Calculated properties

[rev-vdW-DF2] Cu4 supported on 4H-SiC(0001) with one H bonded to every surface Si atom, lowest total energy among the structures sampled, no cluster-surface reaction (remark: the same calculation in r2SCAN+rVV10 missed its lab check; rests on an intact structure that is metastable against reacting with the surface; the heaped form may be barely stable, or a saddle): binding energy per atom against isolated adatoms (positive if bound) = 1.30 eV, energy to detach one atom as an isolated adatom = 1.87 eV, energy per atom relative to the bulk metal = 1.79 eV, binding energy per atom against free atoms (positive if bound) = 1.81 eV, energy to split into adsorbed clusters of 2 and 2 atoms = 1.30 eV
[r2SCAN+rVV10] a 6-atom Al cluster on Ru(0001), lowest form found, unreacted with the surface (remark: this method missed its lab check; a much lower form may have been missed; a larger cell may hold a lower, longer shape): binding energy per atom against isolated adatoms (positive if bound) = 0.27 eV, energy to detach one atom as an isolated adatom = 0.61 eV, energy per atom relative to the bulk metal = -1.03 eV, binding energy per atom against free atoms (positive if bound) = 4.77 eV, energy to split into adsorbed clusters of 4 and 2 atoms = 1.02 eV, energy to split into adsorbed clusters of 3 and 3 atoms = 0.65 eV
[PBEsol] a 3-atom Al cluster on bare monoclinic HfO2(-111), lowest form found, unreacted with the surface (remark: the same calculation in r2SCAN+rVV10 missed its lab check; rests on an intact structure that is metastable against reacting with the surface): binding energy per atom against isolated adatoms (positive if bound) = 0.35 eV, energy to detach one atom as an isolated adatom = 0.71 eV
[HSE06+D3(BJ)//r2SCAN+rVV10] 6-atom Pd nanocluster on the CH₃-capped Si(111) surface, one CH₃ per top Si atom, lowest total energy among the structures sampled, no cluster-surface reaction (remark: the same calculation in r2SCAN+rVV10 missed its lab check; may include a change of the surface itself; an atom lies within the surface; includes the cost of raising sunken adatoms to the surface; rests on an intact structure that is metastable against reacting with the surface): binding energy per atom against isolated adatoms (positive if bound) = -1.19 eV